First-principles data

According to r²SCAN, against HSE06's band edges, the point defect Ca$_{Dy}$ in Dy$_2$O$_3$ (space group Ia-3) (remark: 4f levels left out) has a defect's deepest level, from the nearer band edge of 0.98 eV and a defect's acceptor level, above the valence-band top of 0.98 eV.
According to r²SCAN+rVV10, against HSE06's band edges, the point defect H$_{i}$ in GeAs$_2$Te$_4$ (space group R-3m) has a defect's deepest level, from the nearer band edge of 0.10 eV, a defect's donor level, below the conduction-band bottom of 0.10 eV, a defect's acceptor level, above the valence-band top of 0.34 eV and a formation energy of interstitial H⁺ at the valence-band top of 1.42 eV.
According to r²SCAN+rVV10, against HSE06's band edges, the point defect H$_{i}$ in CsTbS$_2$ (space group P6$_3$/mmc) (remark: 4f levels left out) has a defect's deepest level, from the nearer band edge of 1.02 eV, a defect's donor level, below the conduction-band bottom of 1.02 eV and a defect's acceptor level, above the valence-band top of 2.05 eV.
According to r²SCAN+rVV10, against HSE06's band edges, the point defect P$_{S}$ in AgCuGaBS$_4$ (space group Pc) has a defect's deepest level, from the nearer band edge of 1.04 eV, a defect's acceptor level, above the valence-band top of 1.04 eV and a defect's classical barrier to capture of 5.57 eV.
According to r²SCAN+rVV10, against HSE06's band edges, Cd on In's site in In2TeS4 (space group I4/m) has a defect's deepest level, from the nearer band edge of 0.52 eV, a defect's acceptor level, above the valence-band top of 0.52 eV, a defect's classical barrier to capture of 0.65 eV and a peak energy of the acceptor's emission of 1.26 eV.
At the r²SCAN+rVV10, against HSE06's band edges level, the point defect H$_{i}$ in InSe$_3$ (space group P1) shows a defect's deepest level, from the nearer band edge of 0.68 eV, a defect's donor level, below the conduction-band bottom of 0.68 eV, a defect's acceptor level, above the valence-band top of 0.76 eV and a formation energy of interstitial H⁺ at the valence-band top of 0.58 eV.
At the r²SCAN+rVV10, against HSE06's band edges level, the point defect B$_{C}$ in (CS$_2$)(S$_{12}$) (space group R-3m) shows a defect's deepest level, from the nearer band edge of 1.10 eV and a dopant acceptor level above the valence-band top of 1.10 eV.
According to r²SCAN+rVV10, against HSE06's band edges, the point defect N$_{O}$ in ordered Hf$_{0.25}$Zr$_{0.75}$SnO$_3$ (space group Pc) has a defect's deepest level, from the nearer band edge of 0.17 eV and a dopant acceptor level above the valence-band top of 0.17 eV.
At the r²SCAN+rVV10, against HSE06's band edges level, the point defect H$_{i}$ in CdBe$_4$Te$_5$ (space group P-4m2) shows a defect's deepest level, from the nearer band edge of 0.58 eV, a defect's donor level, below the conduction-band bottom of 1.72 eV, a defect's acceptor level, above the valence-band top of 0.58 eV and a formation energy of interstitial H⁺ at the valence-band top of 1.42 eV.
According to a hydrogen-like model (on r²SCAN+rVV10's band mass), an interstitial H atom (H_i) in Ag2HgSnSeS3 (space group Cm) (remark: a hydrogen-like estimate) has a defect's deepest level, from the nearer band edge of 0.01 eV and a defect's donor level, below the conduction-band bottom of 0.01 eV.
According to a hydrogen-like model (on r²SCAN+rVV10's band mass), Zn on Ga's site in AgGaTeSe (space group I212121) (remark: a hydrogen-like estimate) has a defect's deepest level, from the nearer band edge of 0.04 eV and a dopant acceptor level above the valence-band top of 0.04 eV.
At the r²SCAN, against HSE06's band edges level, the point defect V$_{N}$ in Mg$_3$AsN (space group R-3c) shows a defect's deepest level, from the nearer band edge of 0.31 eV.
At the r²SCAN, against HSE06's band edges level, N on O's site in Sm2Zr2O5SeS (space group C2/m) (remark: 4f levels left out) shows a defect's deepest level, from the nearer band edge of 0.35 eV and a dopant acceptor level above the valence-band top of 0.35 eV.
According to r²SCAN+rVV10, against HSE06's band edges, the point defect H$_{i}$ in CuHgZnAlTe$_4$ (space group Pc) has a defect's deepest level, from the nearer band edge of 0.66 eV, a defect's donor level, below the conduction-band bottom of 0.89 eV, a defect's acceptor level, above the valence-band top of 0.66 eV and a formation energy of interstitial H⁺ at the valence-band top of 1.18 eV.
At the r²SCAN+rVV10, against HSE06's band edges level, Na on Ca's site in Ca2SnS4 (space group Pnma) shows a defect's deepest level, from the nearer band edge of 0.81 eV and a dopant acceptor level above the valence-band top of 0.81 eV.
According to r²SCAN+rVV10, against HSE06's band edges, the point defect As$_{Se}$ in zinc-blende BeSe (space group F-43m) has a defect's deepest level, from the nearer band edge of 1.16 eV, a defect's acceptor level, above the valence-band top of 1.16 eV, a defect's classical barrier to capture of 1.93 eV and a peak energy of the acceptor's emission of 1.86 eV.
At the r²SCAN, against HSE06's band edges level, the point defect Be$_{Al}$ in ZnAlON (space group Pmc2$_1$) shows a defect's deepest level, from the nearer band edge of 0.85 eV and a defect's acceptor level, above the valence-band top of 0.85 eV.
At the r²SCAN, against HSE06's band edges level, interstitial F in BeGaAlO4 (space group R-3) shows a defect's deepest level, from the nearer band edge of 2.15 eV and a defect's acceptor level, above the valence-band top of 2.15 eV.
According to r²SCAN+rVV10, against HSE06's band edges, the point defect P$_{S}$ in LiAgSiS$_3$ (space group P2$_1$/c) has a defect's deepest level, from the nearer band edge of 1.31 eV, a defect's acceptor level, above the valence-band top of 1.31 eV and a defect's classical barrier to capture of 3.26 eV.
At the r²SCAN, against HSE06's band edges level, Pb on Bi's site in CaBi2O4 (space group C2/c) shows a defect's deepest level, from the nearer band edge of 1.00 eV, a defect's acceptor level, above the valence-band top of 1.00 eV and a defect's classical barrier to capture of 1.12 eV.
According to r²SCAN+rVV10, against HSE06's band edges, the point defect H$_{i}$ in ordered W$_{0.75}$Mo$_{0.25}$Se$_2$ (space group P-6m2) has a defect's deepest level, from the nearer band edge of 0.32 eV, a defect's donor level, below the conduction-band bottom of 0.32 eV, a defect's acceptor level, above the valence-band top of 1.32 eV and a formation energy of interstitial H⁺ at the valence-band top of 0.95 eV.
At the a hydrogen-like model (on r²SCAN+rVV10's band mass) level, the point defect H$_{i}$ in Ag$_2$CdSnSeS$_3$ (space group Cm) (remark: a hydrogen-like estimate) shows a defect's deepest level, from the nearer band edge of 0.02 eV and a defect's donor level, below the conduction-band bottom of 0.02 eV.
At the r²SCAN+rVV10, against HSE06's band edges level, the point defect H$_{i}$ in ordered Hg$_{0.125}$Cd$_{0.875}$Te (space group F-43m) shows a defect's deepest level, from the nearer band edge of 0.19 eV, a defect's donor level, below the conduction-band bottom of 0.19 eV, a defect's acceptor level, above the valence-band top of 1.09 eV and a formation energy of interstitial H⁺ at the valence-band top of 1.07 eV.
According to r²SCAN+rVV10, against HSE06's band edges, the point defect H$_{i}$ in ordered BeSn$_{0.5}$Si$_{0.5}$As$_2$ (space group C2) has a defect's deepest level, from the nearer band edge of 0.75 eV, a defect's donor level, below the conduction-band bottom of 0.82 eV, a defect's acceptor level, above the valence-band top of 0.75 eV and a formation energy of interstitial H⁺ at the valence-band top of 1.28 eV.